Simulation summary

crystal & theory & remark & result \\
\hline
SrZrN₂(101̄4)/LiAlSi(110) junction & r²SCAN+rVV10 & - & work of separation 1.21 J/m2; shortest film–substrate distance 1.80 Å; interface dipole potential -1.09 eV \\
Bi₂Se₃(0001)/CsN₃(101) junction, coincidence cell 2 & r²SCAN+rVV10 & - & work of separation 0.180 J/m2; shortest film–substrate distance 3.12 Å; interface dipole potential 0.216 eV \\
t-ZrO₂(101)/NbBO₄(100) junction & r²SCAN+rVV10 & - & work of separation 1.59 J/m2; shortest film–substrate distance 1.87 Å; interface dipole potential -1.02 eV \\
P-6c2 BaTiSi3O9(0001) on I-42d CuInSe2(101) & r²SCAN+rVV10 & - & work of separation 0.804 J/m2; shortest film–substrate distance 2.10 Å; interface dipole potential -1.04 eV \\
Fm-3m Ag(100) on Ia-3 Y2O3(110) & r²SCAN+rVV10 & this method failed a lab check: work of separation & work of separation 0.853 J/m2 \\
YGe(001)/ZnO(101̄0) junction & r²SCAN+rVV10 & this method failed a lab check: work of separation & work of separation 2.32 J/m2 \\
Ti₅Si₃(101̄0)/RbHoS₂(101̄4) junction & r²SCAN+rVV10 & this method failed a lab check: work of separation & work of separation 1.65 J/m2 \\
P4/mmm TlAlF4(001) on Pm-3m LaAlO3(100) & r²SCAN+rVV10 & - & work of separation 1.31 J/m2; shortest film–substrate distance 2.33 Å; interface dipole potential 0.866 eV \\
Mo(100)/ZnP₂(001) junction & r²SCAN+rVV10 & this method failed a lab check: work of separation & work of separation 3.36 J/m2 \\
Pb(111)/Co₂MnSn(111) junction, coincidence cell 3 & r²SCAN+rVV10 & - & work of separation 2.57 J/m2; shortest film–substrate distance 2.59 Å; Φ(Pb) − Φ(Co₂MnSn) -0.338 eV \\
ErAs(100)/cubic TaN(100) junction & r²SCAN+rVV10 & - & work of separation 1.39 J/m2; shortest film–substrate distance 2.34 Å; Φ(ErAs) − Φ(TaN) 0.967 eV \\
K₂O(110)/TiO₂(110) (P4₂/mnm) junction & r²SCAN+rVV10 & - & work of separation 1.72 J/m2; shortest film–substrate distance 1.73 Å; interface dipole potential -3.43 eV \\
CdZnTe₂(112) [zincblende (110)]/KAuO₂(010) junction & r²SCAN+rVV10 & - & work of separation 0.255 J/m2; shortest film–substrate distance 3.46 Å; interface dipole potential 1.05 eV \\
P42/mnm ZnF2(110) on P63mc ZnO(10-10) & r²SCAN+rVV10 & - & work of separation 1.18 J/m2; shortest film–substrate distance 1.94 Å; interface dipole potential 1.31 eV \\
hexagonal C(0001)/NaBiO₃(0001) junction & r²SCAN+rVV10 & this method failed a lab check: work of separation & work of separation 0.326 J/m2 \\
R-3 ZnSnF6(11-20) on P42/mnm TiO2(100) & r²SCAN+rVV10 & - & work of separation 1.64 J/m2; shortest film–substrate distance 1.92 Å; interface dipole potential 0.913 eV \\
Ir₃Si(101)/Sc₂O₂S(0001) junction & r²SCAN+rVV10 & this method failed a lab check: work of separation & work of separation 1.31 J/m2 \\
Fm-3m K2Te(110) on I4/mmm Sr3Ti2O7(001) & r²SCAN+rVV10 & - & work of separation 0.415 J/m2; shortest film–substrate distance 2.80 Å; interface dipole potential 0.717 eV \\
P-3m1 SnSe2(0001) on P63/mmc BaAgP(0001) & r²SCAN+rVV10 & - & work of separation 0.832 J/m2; shortest film–substrate distance 3.12 Å; interface dipole potential 3.68 eV \\
Mo(111)/NbPd₃(101) junction & r²SCAN+rVV10 & - & work of separation 5.11 J/m2; shortest film–substrate distance 2.58 Å; Φ(Mo) − Φ(NbPd₃) -0.0822 eV \\
Pm-3n V3Sb(110) on Pm-3m NdCd(110) & r²SCAN+rVV10 & - & work of separation 2.83 J/m2; shortest film–substrate distance 2.64 Å; Φ(V₃Sb) − Φ(NdCd) 0.323 eV \\
I4/mmm Sr3Ti2O7(001) on F-43m GaAs(100) & r²SCAN+rVV10 & - & work of separation 1.13 J/m2; shortest film–substrate distance 1.89 Å; interface dipole potential -2.92 eV \\
I4/mmm In(001) on Pm-3m YbHg(100) & r²SCAN+rVV10 & - & work of separation 1.82 J/m2; shortest film–substrate distance 3.21 Å; Φ(In) − Φ(YbHg) 0.692 eV \\
rhombohedral InSe(0001)/MgTe₂(110) junction & r²SCAN+rVV10 & - & work of separation 0.210 J/m2; shortest film–substrate distance 3.14 Å; interface dipole potential -0.112 eV \\